Computed values

- vacuum-separated HfO2 (101) slab containing 5 cation planes and constructed from the non-centrosymmetric orthorhombic structure (space group Pca2_1), polar axis c, bare: HSE06 on r2SCAN+rVV10 geometries (remark: not checked against measurements) parent bulk phase energy with the monoclinic (P21/c) bulk set to zero 72.4 meV per cation
- t-Hf0.5Zr0.5O2 (112) slab in vacuum (P42/nmc, 8 cation layers), indexed on a 3.6 × 3.6 × 5.2 Å cell, Hf and Zr in alternate planes, with 3 HF taken up on each face per 37 Å² cell: r2SCAN+rVV10 (remark: not checked against measurements) parent bulk phase energy with the monoclinic (P21/c) bulk set to zero 94.9 meV per cation
- vacuum-separated ZrO2 (101) slab containing 8 cation planes and constructed from the non-centrosymmetric orthorhombic structure (space group Pca2_1), polar axis c, 1×2 cell, with 3 × (OH⁻ added on the positive face and H⁺ added on the negative face) per 74 Å² cell: r2SCAN on r2SCAN+rVV10 geometries (remark: not checked against measurements) parent bulk phase energy with the monoclinic (P21/c) bulk set to zero 50.0 meV per cation